Compound  System  Theory  Remark  Minimum bond length from adsorbed-species oxygen to surface molybdenum [angstrom]  Intra-adsorbate O–C bond length [angstrom]  Intra-adsorbate C–H bond length [angstrom]
HCOO on Cl-precovered Mo(110) (5.3 Cl/nm²)  surface cell area 1.12 nm²  rev-vdW-DF2  the layer rearranges into a higher form than its reference, and a lower one may exist  2.10  1.27  1.10